Calculated properties

Calculations on AuCd [P-6m2] with r2SCAN yield a bulk modulus B of 85 GPa.